{"formula": "AlCs4SbCl12", "sg": "P4/mmm", "xc": "r2SCAN+rVV10", "hole effective mass in the ab plane [mₑ]": 1.8}
{"formula": "manganese titanium oxide Mn2TiO6", "sg": "P-31m", "xc": "r2SCAN+U shifted to the HSE06 gap", "refractive index at 589 nm (E ⊥ c)": 2.88, "c-axis refractive index at 589 nm": 2.87}
{"formula": "In2Ba7Se6F8", "sg": "C2/m", "xc": "r²SCAN", "hole mass along the b-axis [mₑ]": 0.59, "hole eff. mass (c direction) [mₑ]": 3.5}
{"formula": "AgGe2As3", "sg": "Cc", "xc": "r²SCAN", "second-order elastic constant C44 [GPa]": 22.1, "second-order elastic constant C55 [GPa]": 21.8, "second-order elastic constant C66 [GPa]": 33.5, "second-order elastic constant C15 [GPa]": 7.3, "second-order elastic constant C25 [GPa]": -6.6, "second-order elastic constant C35 [GPa]": -0.3}
{"formula": "SmDy2ErN4", "sg": "P2/m", "xc": "r²SCAN", "volume [Å³/atom]": 14.8}
{"formula": "Pd3Pt3In", "sg": "P63/m", "xc": "r²SCAN", "N(E_F) [per eV per atom]": 1.33}
{"formula": "intermetallic MoZn7", "sg": "Fm-3m", "xc": "r²SCAN", "Drude plasma energy ħΩ_p [eV]": 4.51, "square root of the mean-square Fermi velocity [×10⁵ m/s]": 6.40, "ρλ [×10⁻¹⁶ Ω m²]": 16.2}
{"formula": "strontium niobium germanide SrNbGe3", "sg": "P6_3/mmc", "xc": "r²SCAN", "mean Sr Bader volume [Å³]": 18.0, "mean Nb Bader volume [Å³]": 16.5, "mean Ge Bader volume [Å³]": 23.9}
{"formula": "chromium manganese gallium carbide CrMn3Ga2C2", "sg": "P3m1", "xc": "r²SCAN", "volume [Å³/atom]": 11.4}
{"formula": "calcium chromium nitride Ca4CrN4", "sg": "Pnma", "xc": "r²SCAN", "effective mass of electrons [mₑ]": 6.40}
{"formula": "manganese vanadium selenide MnV2Se4", "sg": "C2/m", "xc": "r²SCAN", "site-averaged Mn spin moment (incl. induced contributions) [μB]": 4.8, "site-averaged V spin moment (incl. induced contributions) [μB]": 2.1}
{"formula": "SiPN3", "sg": "Cc", "xc": "r²SCAN", "bandgap (r2SCAN, SOC not included) [eV]": 4.49}
{"formula": "C13H10Cl2N2PdS", "sg": "P-1", "xc": "r2SCAN+rVV10", "number of 2p electrons per carbon atom in filled states": 2.8, "C 2p-band center vs. VBM (occupied states) [eV]": -4.93, "number of 3p electrons per sulfur atom in filled states": 3.9, "S 3p-band center vs. VBM (occupied states) [eV]": -3.64, "number of 3p electrons per chlorine atom in filled states": 5.3, "Cl 3p-band center vs. VBM (occupied states) [eV]": -2.47}
{"formula": "intermetallic UNiZn", "sg": "P-62m", "xc": "r²SCAN", "shortest Ni–Zn bond length [Å]": 2.53, "shortest U–Ni bond length [Å]": 2.80}
{"formula": "V2Co12P7", "sg": "P-6", "xc": "r²SCAN", "calculated bandgap energy [eV]": 0.00}
{"formula": "TiCr3Ge2C2", "sg": "P3m1", "xc": "r²SCAN", "mean Ti Bader volume [Å³]": 9.2, "mean Cr Bader volume [Å³]": 9.4, "mean Ge Bader volume [Å³]": 19.5, "mean C Bader volume [Å³]": 11.0}
{"formula": "cadmium zinc selenide Cd2ZnSe3", "sg": "Imm2", "xc": "r2SCAN+rVV10", "conduction-band effective mass along b [mₑ]": 0.11, "electron effective mass m_e* along the a direction [mₑ]": 0.11, "electron m* (∥ c) [mₑ]": 0.11}
{"formula": "magnesium platinum tantalum oxide MgPtTaO6", "sg": "P4_2nm", "xc": "r²SCAN", "Pt 5d partial density of states at the Fermi level per eV per Pt atom": 0.77, "Ta 5d partial density of states at the Fermi level per eV per Ta atom": 0.059, "O 2p partial density of states at the Fermi level per eV per O atom": 0.26}
{"formula": "intermetallic TiTaNbMo", "sg": "Imm2", "xc": "r²SCAN", "hyperbolic window width [eV]": 0.00, "absorptive part ε_2 of the interband dielectric function averaged from 800 to 2500 nm": 49}
{"formula": "nickel iridium vanadium sulfide NiIrVS4", "sg": "Imma", "xc": "r²SCAN", "number of 3d electrons per nickel atom in filled states": 8.6, "mean energy of the filled nickel 3d states measured from the Fermi level [eV]": -2.11, "number of 5d electrons per iridium atom in filled states": 7.5, "mean energy of the filled iridium 5d states measured from the Fermi level [eV]": -3.10, "number of 3d electrons per vanadium atom in filled states": 3.7, "mean energy of the filled vanadium 3d states measured from the Fermi level [eV]": -2.04}
{"formula": "V2SbP3O12", "sg": "C2/c", "xc": "r2SCAN+U", "ΔE_f [eV atom⁻¹]": -2.37}
{"formula": "intermetallic MgPdZn6", "sg": "C2/m", "xc": "r²SCAN", "ΔE_f [eV atom⁻¹]": -0.16}
{"formula": "intermetallic Y10PdAl3", "sg": "P6_3/mmc", "xc": "r²SCAN", "Y 4d partial density of states at the Fermi level per eV per Y atom": 0.83, "Pd 4d partial density of states at the Fermi level per eV per Pd atom": 0.11, "Al 3p partial density of states at the Fermi level per eV per Al atom": 0.36}
{"formula": "LiYSiO4", "sg": "Pnma", "xc": "r²SCAN", "effective mass of electrons [mₑ]": 0.61}